DFT results

RbCuMnTe$_2$ (rubidium copper manganese telluride) in Imm2, no. 44, neutral Mn vacancy defect, 30-atom host supercell; PBEsol+DMFT; largest long-lived d-shell local moment in the paramagnetic state 4.705 μ_B; highest instantaneous on-site magnetic moment of the d electrons 4.739 μ_B
MoAlN$_2$ (molybdenum aluminum nitride) in P3m1, no. 156, C-on-N substitution (next to 3 Al and 1 Mo), 25% C substitution; PBEsol+DMFT; largest long-lived d-shell local moment in the paramagnetic state 0.265 μ_B; highest instantaneous on-site magnetic moment of the d electrons 1.822 μ_B
Rh2CoAl in Fm-3m, (110) surface, 4.2 Å film; PBEsol+DMFT; largest long-lived d-shell local moment in the paramagnetic state 1.800 μ_B; highest instantaneous on-site magnetic moment of the d electrons 1.999 μ_B
A15 iron, (001)-oriented surface, 9.4 Å slab; PBEsol+DMFT; largest long-lived d-shell local moment in the paramagnetic state 2.849 μ_B; highest instantaneous on-site magnetic moment of the d electrons 2.948 μ_B
intermetallic MgRh$_2$ in Fd-3m, no. 227, Pb-on-Mg substitution, 6.25% Pb substitution; PBEsol+DMFT; largest long-lived d-shell local moment in the paramagnetic state 0.125 μ_B; highest instantaneous on-site magnetic moment of the d electrons 1.196 μ_B
IrNi$_2$Ge$_2$Si in P4mm, no. 99; PBEsol+DMFT; largest long-lived d-shell local moment in the paramagnetic state 0.048 μ_B; highest instantaneous on-site magnetic moment of the d electrons 0.986 μ_B; m*/m$_{band}$ 1.109
intermetallic LaCoNi in P-6m2, no. 187, neutral antisite Ni on the Co sublattice, 24-atom host supercell; PBEsol+DMFT; largest long-lived d-shell local moment in the paramagnetic state 0.489 μ_B; highest instantaneous on-site magnetic moment of the d electrons 1.508 μ_B
intermetallic La$_2$Ni$_2$Au in Cmmm, no. 65; PBEsol+DMFT; largest long-lived d-shell local moment in the paramagnetic state 0.086 μ_B; highest instantaneous on-site magnetic moment of the d electrons 1.001 μ_B
Ta$_2$PdS$_6$ (tantalum palladium sulfide) in C2/m, no. 12; PBEsol+DMFT; largest long-lived d-shell local moment in the paramagnetic state 0.017 μ_B; highest instantaneous on-site magnetic moment of the d electrons 0.850 μ_B
VNbCSn in P-3m1, no. 164, neutral C vacancy defect (next to 6 Nb), 32-atom host supercell; PBEsol+DMFT; largest long-lived d-shell local moment in the paramagnetic state 0.185 μ_B; highest instantaneous on-site magnetic moment of the d electrons 1.817 μ_B
CrTi$_2$ZrN$_4$ (chromium titanium zirconium nitride) in I4/mmm, no. 139, neutral Zr vacancy defect, 32-atom host supercell; PBEsol+DMFT; largest long-lived d-shell local moment in the paramagnetic state 2.851 μ_B; highest instantaneous on-site magnetic moment of the d electrons 3.127 μ_B
Co2Ag2Cu, (001) film, about 11 Å thick (on the ordered crystal's own axes), with Ni for the outermost Ag; PBEsol+DMFT; largest long-lived d-shell local moment in the paramagnetic state 1.517 μ_B; highest instantaneous on-site magnetic moment of the d electrons 1.822 μ_B; m*/m$_{band}$ 4.505
LiGaMn$_2$O$_6$ (lithium gallium manganese oxide) in R3, no. 146; PBEsol+DMFT; largest long-lived d-shell local moment in the paramagnetic state 2.953 μ_B; highest instantaneous on-site magnetic moment of the d electrons 3.154 μ_B
Ca$_2$Cu$_3$NiAs$_4$ (calcium copper nickel arsenide) in P-4m2, no. 115; PBEsol+DMFT; largest long-lived d-shell local moment in the paramagnetic state 0.148 μ_B; highest instantaneous on-site magnetic moment of the d electrons 0.975 μ_B
Ni8Ge in I4/mmm, Fe substituting for Ni (next to 1 Ge and 11 Ni), 1 in 24; PBEsol+DMFT; largest long-lived d-shell local moment in the paramagnetic state 2.440 μ_B; highest instantaneous on-site magnetic moment of the d electrons 2.693 μ_B
Fe$_4$Co$_2$SnSi (iron cobalt tin silicide) in P-4m2, no. 115; PBEsol+DMFT; largest long-lived d-shell local moment in the paramagnetic state 2.455 μ_B; highest instantaneous on-site magnetic moment of the d electrons 2.671 μ_B